BaSiO<sub>3</sub>(001) grown on Pb<sub>2</sub>O<sub>3</sub>(10-2) / r2SCAN+rVV10 / interfacial work of separation 0.60 J/m^2 / shortest distance across the interface 2.35 Å / interface dipole barrier -0.47 eV
TaN(10-11) (P-62m) grown on NbO<sub>2</sub>(100) / r2SCAN+rVV10 (remark: this method failed a lab check: work of separation) / interfacial work of separation 2.02 J/m^2
Sn(101) grown on NbAs<sub>2</sub>(10-1) / r2SCAN+rVV10 / interfacial work of separation 1.06 J/m^2 / shortest distance across the interface 2.70 Å / contact potential difference Φ(Sn) − Φ(NbAs<sub>2</sub>) -1.03 eV
Pmn21 Ag3AsS4(110) on P-1 HfZrO4(101) [baddeleyite (-101)] / r2SCAN+rVV10 / interfacial work of separation 0.62 J/m^2 / shortest distance across the interface 2.18 Å / interface dipole barrier 0.18 eV
Pt(111) on ZrO2(111) (baddeleyite structure) / r2SCAN+rVV10 (remark: this method failed a lab check: a work of adhesion's change between two substrates) / interfacial work of separation 1.22 J/m^2 / W<sub>adh</sub> (upper limit 2 × metal surface energy) 1.22 J/m^2 / Young's contact angle 115 °
Fm-3m HfC(100) on I4/mmm Bi2O2Te(103) / r2SCAN+rVV10 (remark: this method failed a lab check: work of separation) / interfacial work of separation 1.11 J/m^2
ZnTiO<sub>3</sub>(10-14) grown on cubic HfO<sub>2</sub>(110) / r2SCAN+rVV10 / interfacial work of separation 1.87 J/m^2 / shortest distance across the interface 1.82 Å / interface dipole barrier 1.09 eV
R-3m NaScO2(10-14) on I4/mmm Ba2ZnN2(001) / r2SCAN+rVV10 / interfacial work of separation 0.72 J/m^2 / shortest distance across the interface 2.14 Å / interface dipole barrier 1.54 eV